Computed values

With DFT (PBEsol), we obtain for K2IrBr6 (Fm-3m) a bulk modulus of 17 GPa.
Calculations on RbMgAs (P4/nmm) with PET-OMAD-S (machine-learned potential) yield a bulk modulus of 25 GPa.
With r2SCAN meta-GGA, we obtain for CaAg2 (P6/mmm) a bulk modulus of 48 GPa.
Calculations on Bi2AsTe (R-3m) with PET-OMat-S (machine-learned potential) yield a bulk modulus of 54 GPa.
With MACE-MPA-0 (machine-learned potential), we obtain for SrAgSn (P-6m2) a bulk modulus of 37 GPa.
With r²SCAN+rVV10, we obtain for MgCdCl2 (C2/m) a bulk modulus of 18 GPa.
With r²SCAN+rVV10, we obtain for Sr2CdZnO2S2 (P3m1) a bulk modulus of 70 GPa.
Calculations on HgIn2O4 (Fd-3m) with MACE-MPA-0 (machine-learned potential) yield a bulk modulus of 109 GPa.
Calculations on PbN3Cl (P2_1/m) with PET-OMAD-S (machine-learned potential) yield a bulk modulus of 43 GPa.
Calculations on Ta5Se4 (I4/m) with PET-OMAD-S (machine-learned potential) yield a bulk modulus of 142 GPa.
Calculations on CuScSnSe4 (Imma) with PET-OMat-S (machine-learned potential) yield a bulk modulus of 58 GPa.
With SevenNet-l3i5 (machine-learned potential), we obtain for BTl3Al3Sb7 (R3m) a bulk modulus of 41 GPa.
Calculations on Sr2PbSb2 (Cmc2_1) with MACE-MPA-0 (machine-learned potential) yield a bulk modulus of 29 GPa.
Calculations on PdPb (Cmcm) with DFT (PBEsol) yield a bulk modulus of 99 GPa.
Calculations on Nb2Al (I4/mmm) with DFT (PBEsol) yield a bulk modulus of 160 GPa.
With r2SCAN meta-GGA, we obtain for UAsS (P4/nmm) (remark: doubtful) a bulk modulus of 86 GPa. Measurements on it find a bulk modulus of 105 GPa.